Computed values

Si₇C₆Ge [R3m] by rev-vdW-DF2 => atomic volume 12.2 Å^3/atom